{"compound": "Sc6WO12", "space_group": "R-3, No. 148", "system": "manganese on the scandium site (MnSc)", "method": "DFT-HSE06", "remark": "further charges may be stable", "(2+/+) thermodynamic transition level above the valence band edge [eV]": 0.17, "(2+/+) thermodynamic transition level below the conduction band edge [eV]": 4.49, "(+/0) thermodynamic transition level above the valence band edge [eV]": 1.53, "(+/0) thermodynamic transition level below the conduction band edge [eV]": 3.13, "(0/-) thermodynamic transition level above the valence band edge [eV]": 2.94, "(0/-) thermodynamic transition level below the conduction band edge [eV]": 1.71}